DFT results

[SevenNet-l3i5 (machine-learned potential)] Ag1 Ga1 Sr2 (P4/mmm), neutral Ag_Ga center, vs. pure elements, 32 atoms/cell: E_form = 0.24 eV
[PET-MAD-S 1.6 (machine-learned potential)] Ge3Si (Pmc21), Ga substituting for Ge (site 3 of 3), 1 in 24: substitution energy E_sub = -0.04 eV
[DFT-r2SCAN] Hf5Fe4Cu (P4/mmm), (110) surface, 8.7 Å film (remark: doubtful): degree of spin polarisation around EF = -24.09 %
[DFT-r2SCAN] Pd5 Sn1 (C2/m): average DOS within approximately ±0.2 eV of the Fermi level = 0.616 states/eV per atom